crystal	space group	method	energy of mixing from Li2BeSn and Li2BeGe in the F-43m structure [meV/atom]
Li8Be4SnGe3	P-43m	DFT-LDA	8.937